DFT results

[r2SCAN+rVV10 with HSE06 band edges] trigonal CaMg₂Sb₂(0001) with a tetragonal InGaP₂(100) [zincblende (110)] overlayer: ΔEv (InGaP₂ relative to CaMg₂Sb₂) = -0.610 eV, ΔEc (InGaP₂ relative to CaMg₂Sb₂) = -0.00372 eV
[r2SCAN+rVV10 with HSE06 band edges] hexagonal SrIn₂P₂(0001) with a trigonal BaMg₂As₂(0001) overlayer: ΔEv (BaMg₂As₂ relative to SrIn₂P₂) = -0.943 eV, ΔEc (BaMg₂As₂ relative to SrIn₂P₂) = -0.372 eV